{"compound": "α-cristobalite SiO2(101) surface with 4.9 single silanol groups/nm²", "system": "reaction Y-O-H* + SiCl4 → Y-O-SiCl3* + HCl (next cycle's ligand exchange; following O-H* + YCp3 → O-Y(C5H5)2* + CpH and then O-Y(C5H5)2* + H2O → O-Y(C5H5)(OH)* + CpH and then O-Y(C5H5)(OH)* + H2O → O-Y(OH)2* + CpH; the grafted Y is bonded to three O and one OH of the surface), in-plane supercell area of 1.63 nm²", "method": "r²SCAN+rVV10", "remark": "a surface group had already gained or lost an atom, unlike in the equation; the starting fragment isn't quite the equation's", "computed band gap of the thin slab before the reaction step (surface states included) [eV]": 5.63, "computed electronic gap of the thin slab model with its surface states following the reaction and release of any volatile product [eV]": 6.07}